Q: What does PET-MAD-S 1.6 (machine-learned potential) give for Hg$_6$S$_5$Se (space group P3m1, No. 156)?
A: The compression modulus is 52 GPa.

Experiment gives ZrN (Fm-3m) a bulk modulus of 248 GPa.
Q: What does PBE give for rock salt zirconium(III) nitride?
A: The compression modulus is 251 GPa.

Task: estimate the SevenNet-0 (machine-learned potential) result for CdHfSi$_2$O$_7$ (space group C2, No. 5).
Answer: compression modulus 147 GPa

When unstrained InSb (zincblende, F-43m) is measured, the bulk modulus is 46 GPa.
Q: What does SevenNet-l3i5 (machine-learned potential) give for indium monoantimonide (space group Fm$\bar{3}$m, No. 225) (with the lattice vectors of InAs)?
A: The compression modulus is 116 GPa.

In the lab, AlP (F-43m) shows a bulk modulus of 95 GPa.
Task: estimate the PBE+D3(BJ) result for NiAs-type aluminum monophosphide (space group P6$_3$/mmc, No. 194).
Answer: compression modulus 112 GPa

Task: estimate the GFN1-xTB (tight binding) result for B$_5$N$_3$As$_2$ (space group Imm2, No. 44).
Answer: compression modulus 242 GPa

Task: estimate the PET-OMat-S (machine-learned potential) result for TaSi$_3$C$_4$ (space group P3m1, No. 156).
Answer: compression modulus 198 GPa

Task: estimate the SevenNet-0 (machine-learned potential) result for Sc$_2$InAlO$_6$ (space group R3, No. 146).
Answer: compression modulus 173 GPa